DFT results

## Ga2CdPdSr(110) surface (space group P4/nmm), 4.4 Å film
PET-OMAD-S (machine-learned potential) results
surface energy γ: 0.79 J m⁻²

## Bi2YO4Cl (space group P4/mmm), substitutional titanium on the bismuth site (Ti_Bi), 1 in 8
DFT-PBE results
unit cell dimension a: 3.880 Å
lattice parameter c: 9.013 Å
avg. dopant–NN distance (4 neighbors): 1.948 Å
ΔV_atom/V_atom: -1.551 %

## HgMg2 (space group Pnma), neutral vacancy on the magnesium sublattice (V_Mg) (site 1 of 2), 24-atom cell, Mg-rich
DFT-PBE results
remark: doubtful: it includes the strain energy of another functional's geometry
formation energy E_f: 0.50 eV

## TiNbSiGe (space group Cm), (010) surface, 7.2 Å film
DFT-PBE results
computed Eg: 0.00 eV

## PdCoFe(100) surface (space group I4mm), 5.8 Å film
DFT-PBE results
density of electronic states g(E) within roughly 0.2 eV on either side of the Fermi level: 0.836 states/eV per atom
spin polarization around the Fermi energy: -61.91 %
maximum local spin moment: 2.976 μ_B

## CsCNO (space group Pnma)
MACE-MPA-0 (machine-learned potential) results
enthalpy of formation: -1.12 eV atom⁻¹

## GaAgO2 (space group P3m1)
DFT-PBE results
average vF: 1.338 10⁵ m/s

## Ga3P2As (space group Imm2), (010) surface, 5.8 Å film
DFT-PBEsol results
electron affinity: 5.02 eV